Computed values

Crystal; Symmetry; Case; Method; Result
SrLaO4; Cm, no. 8; (0 1 0) face, 10.1 Å film; WC; E_vac − EF 4.25 eV
K2TlCl3; Immm, no. 71; -; r2SCAN; atomic volume 31.9 Å^3/atom